Task: estimate the optB88-vdW result for V_Mo^{0} (site 2 of 3) in ordered W0.25Mo0.75Te2 (Pmm2) (24-site supercell) (remark: doubtful).
Answer: net spin moment of the cell 0.350 μB and largest spin moment on one atom 0.088 μB

Q: What does DFT (PBEsol) give for V_Al^{0} in alpha-AlF3 (32-site supercell)?
A: The theoretical widest gap near the Fermi level is 7.212 eV and the theoretical gap between filled and empty levels is 0.175 eV.
Experimentally, undoped AlF3 (R-3c) has a band gap of 11.0 eV (approximate value).

Task: estimate the PBE+D3(BJ) result for a 2D slab of SSeTi (P6_3mc) (layer count 1).
Answer: cleavage energy 0.47 J/m2

Task: estimate the r2SCAN meta-GGA result for Au4In4SbSn3 (Pm).
Answer: density 9.678 g/cm³, mean distance to the nearest neighbour 2.848 Å, lattice constant a 8.087 Å, lattice constant b 4.780 Å, lattice constant c 8.139 Å and β of the conventional cell 109.8 °